harmonic transition-state theory on RPBE//rev-vdW-DF2 gives the reaction Al(CH3)2Cl* → Al(CH3)Cl* + CH3* on Al-terminated θ-CuAl2(001) precovered with 2.2 dmap per nm² (1.83 nm² cell, dmap: 1-dimethylamino-2-propoxide) (remark: the surface itself rearranges; the layer rearranges into a higher form than its reference, and a lower one may exist; getting through the layer probably has a higher barrier; may be too fast, as any rise to the separated fragments isn't counted) a log₁₀ of the forward rate constant kf (s⁻¹) at 200 °C of 4.2, a log₁₀ of the forward rate constant kf (s⁻¹) at 300 °C of 5.7, a log₁₀ of the forward rate constant kf (s⁻¹) at 400 °C of 6.8 and a log10 of the reactive sticking coefficient at 300 °C, neglecting site blocking by the layer of -9.6.

harmonic transition-state theory on r2SCAN+rVV10//rev-vdW-DF2 gives CH3CH(CH3)OH(ads) → CH3CH(CH2)OH(ads) + H(ads) on Ru(0001) with 1.3 nm⁻² of preadsorbed 1,5-cyclooctadiene (1.59 nm² cell, cod: 1,5-cyclooctadiene) (remark: the same calculation in rev-vdW-DF2 missed its lab check on clean surfaces' barriers; may be too fast, as any rise to the separated fragments isn't counted) a log₁₀ of the forward rate constant kf (s⁻¹) at 200 °C of 6.1, a log₁₀ of the forward rate constant kf (s⁻¹) at 300 °C of 7.1 and a log₁₀ of the forward rate constant kf (s⁻¹) at 400 °C of 7.9.

harmonic transition-state theory on rev-vdW-DF2 gives the reaction Rh(acac)2* + H* → Rh(acac)* + Hacac* on Rh(100) (Hacac: acetylacetone (enol), acac: acetylacetonate) (remark: this method missed its lab check on barriers; the saddle is only one stage's, and another may be higher; DFT didn't follow the whole path) a log₁₀(k1/s⁻¹), forward step, per site with θ = 1 for each adsorbed reactant, T = 200 °C of 2.5, a log₁₀(k1/s⁻¹), forward step, per site with θ = 1 for each adsorbed reactant, T = 300 °C of 4.4, a log₁₀(k1/s⁻¹), forward step, per site with θ = 1 for each adsorbed reactant, T = 400 °C of 5.7 and a common logarithm of the rate constant of the back reaction in s⁻¹ per site, at 300 °C and unit coverages of 3.4.

harmonic transition-state theory on r2SCAN+rVV10//rev-vdW-DF2 gives the reaction Ni(CH2CHCH2)(Cp)* → Ni(Cp)* + CH2CHCH2* on Al/Ni-terminated NiAl(110) precovered with 22.4 Ni per nm² (0.94 nm² cell) (remark: the same calculation in rev-vdW-DF2 missed its lab check on clean surfaces' barriers; the surface itself rearranges; may include the slab's own magnetism; the program warned about an electronic state; an adsorbate's ring lies on the surface, and has nearly left its metal; an adsorbed state may be short-lived; the layer rearranges into a higher form than its reference, and a lower one may exist; only an estimate, as no saddle converged; may be too fast, as any rise to the separated fragments isn't counted) a log₁₀ of the forward rate constant kf (s⁻¹) at 200 °C of 12.0, a log₁₀ of the forward rate constant kf (s⁻¹) at 300 °C of 12.2 and a log₁₀ of the forward rate constant kf (s⁻¹) at 400 °C of 12.3.

harmonic transition-state theory on RPBE//rev-vdW-DF2 predicts that the surface reaction Ir(MeNC(Me)NMe)(CO)2(a) → Ir(CH3NC(CH3)NCH2)(CO)2(a) + H(a) on Ir(111) with a preadsorbed NH density of 5.6 nm⁻² (1.61 nm² cell, Me-amd: N,N'-dimethylacetamidinate) (remark: the layer has a lower arrangement that the search missed; the layer rearranges into a higher form than its reference, and a lower one may exist; the search may have missed a lower arrangement of the layer; may be too fast, as any rise to the separated fragments isn't counted; the reactant is unbound in this method, so this means little) has a log₁₀ of the forward rate constant kf (s⁻¹) at 200 °C of 2.9, a log₁₀ of the forward rate constant kf (s⁻¹) at 300 °C of 4.6 and a log₁₀ of the forward rate constant kf (s⁻¹) at 400 °C of 5.8.

harmonic transition-state theory on r2SCAN+rVV10//rev-vdW-DF2 gives the reaction (MeCp)* → cyclo[C(CH3)CHCCHCH]* + H* on Al-terminated D023-ZrAl3(110) (remark: the same calculation in rev-vdW-DF2 missed its lab check on barriers) a log₁₀ of the forward rate constant kf (s⁻¹) at 200 °C of 0.6, a log₁₀ of the forward rate constant kf (s⁻¹) at 300 °C of 2.7, a log₁₀ of the forward rate constant kf (s⁻¹) at 400 °C of 4.2 and a common logarithm of the rate constant of the back reaction in s⁻¹ per site, at 300 °C and unit coverages of 4.5.

harmonic transition-state theory on r2SCAN+rVV10//rev-vdW-DF2 predicts that CH3CH2I* → CH3CHI* + H* on ethylbenzene-precovered Mo(110) (1.7 molecules/nm²) (1.75 nm² cell, PhEt: ethylbenzene) (remark: the same calculation in rev-vdW-DF2 missed its lab check on clean surfaces' barriers; the barrier may be far too high, as the path may not begin at the reactant's lowest pose; the layer rearranges into a higher form than its reference, and a lower one may exist; the search may have missed a lower arrangement of the layer; the path may rise further; only an estimate, as no saddle converged; further bonds break past the saddle) has a log₁₀ of the forward rate constant kf (s⁻¹) at 200 °C of -4.6, a log₁₀ of the forward rate constant kf (s⁻¹) at 300 °C of -1.5 and a log₁₀ of the forward rate constant kf (s⁻¹) at 400 °C of 0.7.

harmonic transition-state theory on RPBE//rev-vdW-DF2 gives the decomposition of SiCl2I2* into SiCl2I* and I* over Ni/Si-terminated NiSi(010) (lattice constants ordered b < a < c) (remark: the reactant is unbound in this method, so this means little) a log₁₀ of the forward rate constant kf (s⁻¹) at 200 °C of 10.4, a log₁₀ of the forward rate constant kf (s⁻¹) at 300 °C of 10.8 and a log₁₀ of the forward rate constant kf (s⁻¹) at 400 °C of 11.1.

harmonic transition-state theory on rev-vdW-DF2 gives SiH2I2* scission to SiHI2* + H* on Si-terminated PtSi (011) (axis convention b < a < c) precovered by 6.3 Cl nm⁻² (1.58 nm² cell) (remark: this method missed its lab check on clean surfaces' barriers; the surface itself rearranges) a log₁₀ of the forward rate constant kf (s⁻¹) at 200 °C of -0.8, a log₁₀ of the forward rate constant kf (s⁻¹) at 300 °C of 1.4, a log₁₀ of the forward rate constant kf (s⁻¹) at 400 °C of 2.9, a common logarithm of the rate constant of the back reaction in s⁻¹ per site, at 300 °C and unit coverages of 4.4 and a log10 of the reactive sticking coefficient at 300 °C, neglecting site blocking by the layer of -13.2.

harmonic transition-state theory on rev-vdW-DF2 gives the reaction AlH3(N(CH3)3)* → AlH3* + N(CH3)3* on Al/Sc-terminated Al3Sc(111) precovered with 2.5 (MeCp) per nm² (2.03 nm² cell) (remark: this method missed its lab check on clean surfaces' barriers; the surface itself rearranges; the layer rearranges into a higher form than its reference, and a lower one may exist; it may split as it lands; may include a further rebuilding of the surface; may be too fast, as any rise to the separated fragments isn't counted) a log₁₀ of the forward rate constant kf (s⁻¹) at 200 °C of 7.0, a log₁₀ of the forward rate constant kf (s⁻¹) at 300 °C of 7.9 and a log₁₀ of the forward rate constant kf (s⁻¹) at 400 °C of 8.6.

harmonic transition-state theory on RPBE//rev-vdW-DF2 gives CHC(C)NCCHN* dissociation into CHC(C)N* and CCHN* on the Co/Si-terminated CoSi2(110) surface a log₁₀ of the forward rate constant kf (s⁻¹) at 200 °C of 5.4, a log₁₀ of the forward rate constant kf (s⁻¹) at 300 °C of 6.8, a log₁₀ of the forward rate constant kf (s⁻¹) at 400 °C of 7.8 and a common logarithm of the rate constant of the back reaction in s⁻¹ per site, at 300 °C and unit coverages of -2.8.

harmonic transition-state theory on RPBE//rev-vdW-DF2 predicts that the reaction CH3C(CH3)CH3* → CH3C(CH2)CH3* + H* on Si-terminated tetragonal WSi2(112) precovered with 7.2 N per nm² (1.24 nm² cell) (remark: the surface itself rearranges) has a log₁₀ of the forward rate constant kf (s⁻¹) at 200 °C of -4.3, a log₁₀ of the forward rate constant kf (s⁻¹) at 300 °C of -1.3, a log₁₀ of the forward rate constant kf (s⁻¹) at 400 °C of 0.9 and a common logarithm of the rate constant of the back reaction in s⁻¹ per site, at 300 °C and unit coverages of 2.9.

harmonic transition-state theory on optB88-vdW//rev-vdW-DF2 gives splitting of chemisorbed AlH2F into adsorbed AlH2 and a fluorine adatom on Al-terminated Ni2Al3(10-11) (remark: the same calculation in rev-vdW-DF2 missed its lab check on barriers) a log₁₀ of the forward rate constant kf (s⁻¹) at 200 °C of 8.3, a log₁₀ of the forward rate constant kf (s⁻¹) at 300 °C of 9.1, a log₁₀ of the forward rate constant kf (s⁻¹) at 400 °C of 9.7, a common logarithm of the rate constant of the back reaction in s⁻¹ per site, at 300 °C and unit coverages of 10.2 and a log₁₀ of the surface reaction probability per collision from the gas phase at 300 °C of 0.0.